We ran r2SCAN on Si₂Sb₂Te₃Se₃ [P1] (remark: doubtful: it includes the strain energy of another functional's geometry) and found that its ΔEf is -0.3 eV atom⁻¹. We ran r2SCAN on Rb2CdZnSb2 [P-6m2] and found that its ΔEf is -0.5 eV atom⁻¹. When RbKLaYO₄ [P2/m] is calculated with PBEsol, the ΔEf is -2.8 eV atom⁻¹. When Sr₂Pd [Fm-3m] is calculated with MACE-MPA-0 (machine-learned potential), the ΔEf is -0.4 eV atom⁻¹. When Cs₂K₂Mg₄Bi₃Sb [I4mm] is calculated with LDA, the ΔEf is -0.6 eV atom⁻¹. We ran HSE06 on ordered InP₀.₅Sb₀.₅ [P3m1] (remark: doubtful: it includes the strain energy of another functional's geometry) and found that its ΔEf is -0.2 eV atom⁻¹. We ran BEEF-vdW on AgInP2Se5S [P1] and found that its ΔEf is -0.3 eV atom⁻¹. We ran PBEsol on ZnAlBO4 [I-4] and found that its ΔEf is -2.4 eV atom⁻¹. We ran PBEsol on AgCo2BO4 [I-42m] (remark: not the ground state) and found that its ΔEf is -1.1 eV atom⁻¹. When VMo₂SiC₄ [P3m1] is calculated with HSE06 (remark: doubtful: it includes the strain energy of another functional's geometry), the ΔEf is 0.3 eV atom⁻¹. When Ti₆Si₂C [P4/mmm] is calculated with PET-MAD-S 1.6 (machine-learned potential), the ΔEf is -0.6 eV atom⁻¹. When KLi₂Ag₂NBr₂ [R-3m] is calculated with HSE06 (remark: doubtful: it includes the strain energy of another functional's geometry), the ΔEf is -0.5 eV atom⁻¹. We ran LDA on LiHSe [Ama2] and found that its ΔEf is -0.7 eV atom⁻¹. When AuCuS [Cmcm] is calculated with r2SCAN, the ΔEf is -0.2 eV atom⁻¹. We ran WC on ZrNiCuAl [F-43m] and found that its ΔEf is -0.5 eV atom⁻¹. We ran vdW-DF2 on RuRh₃ [Cmmm] and found that its ΔEf is 0.0 eV atom⁻¹.